Simulation summary

| Formula | Symmetry | Functional | Result |
|---|---|---|---|
| Br₉Cl₃Cs₄ | Pm, monoclinic | r2SCAN+rVV10 | volumetric mass density 3.91 g/cm3; decomposition energy ΔEd (compound minus competing phases) 0 meV/atom; E_coh 2.47 eV/atom |
| magnesium tantalum cadmium carbide (Mg₆Ta₂CdC) | P-3m1, trigonal | DFT (r2SCAN) | volumetric mass density 5.44 g/cm3; decomposition energy ΔEd (compound minus competing phases) 94 meV/atom; E_coh 3.63 eV/atom; D(EF) 0.40 per eV per atom |